First-principles data

Crystal & Space group & System & Theory & Remark & Result \\
\hline
Ruddlesden-Popper Al$_2$Gd$_2$SrO$_7$ & - & neutral antisite Gd on the Sr sublattice, supercell of 48 atoms & r²SCAN & doubtful & net spin moment of the cell 62.11 μB; largest spin moment on one atom 6.864 μB \\
monoclinic Ag$_3$Br$_2$Cl$_3$ & Cm & - & PET-OMat-S (machine-learned potential) & - & volume 28 Å³ per atom \\
rhombohedral ordered Mg$_{0.875}$Zn$_{0.125}$O & R-3m & In substitutional on Mg (site 2 of 4), In doping level: 14.3% & PBE0 & doubtful & theoretical widest gap near the Fermi level 1.639 eV; net spin moment of the cell 0.125 μB; largest spin moment on one atom 0.051 μB \\
ordered In$_{0.5}$Ga$_{0.25}$Al$_{0.25}$As & P-4m2 & phosphorus substitutional on arsenic (PAs) (next to 2 Ga and 2 In), 1 out of 16 & r²SCAN & - & lattice constant a 4.148 Å; lattice constant c 11.78 Å; mean distance from the doped site to its 4 nearest neighbours 2.487 Å; change in volume per atom -0.676 % \\
tetragonal UCs$_2$S$_4$ & I4/mmm & Ta substitutional on U, substituted fraction x = 1/5 & PBEsol & doubtful & net spin moment of the cell 0.467 μB; largest spin moment on one atom 0.031 μB \\
orthorhombic Hg$_2$Cd$_3$S$_4$Te & Imm2 & neutral Li interstitial defect, vs. pure elements, 30 atoms/cell & LDA & doubtful: it includes the strain energy of another functional's geometry & formation energy -0.9 eV \\
rhombohedral Mo$_3$NbHf$_2$ & R-3m & neutral Nb vacancy, vs. pure elements, 24 atoms/cell & r²SCAN & - & formation energy 3.5 eV \\
tetragonal Pt$_8$Sc$_4$YLa$_3$ & I4/mmm & - & r²SCAN & - & density 11.34 g/cm³; mean distance to the nearest neighbour 2.889 Å; lattice constant a 6.865 Å; lattice constant c 13.95 Å; mean distance from Y to its 14 nearest neighbours 3.243 Å; mean distance from La to its 14 nearest neighbours 3.287 Å \\